Computed values

C20H4F10O6 [P21/c], H vacancy, site 4e at 0.15 0.67 0.42 by DFT-HSE06 -> E(0/+1) - E_VBM 0.79 eV, E_CBM - E(0/+1) 3.87 eV, E(-1/0) - E_VBM 3.92 eV, E_CBM - E(-1/0) 0.74 eV
LuBi3O6 [R-3, No. 148], bismuth antisite on the lutetium site (Bi_Lu), on the 3a site, fractional coordinates 0, 0, 0 by DFT-HSE06 (remark: further charges may be stable) -> E(0/+2) - E_VBM 1.29 eV, E_CBM - E(0/+2) 2.16 eV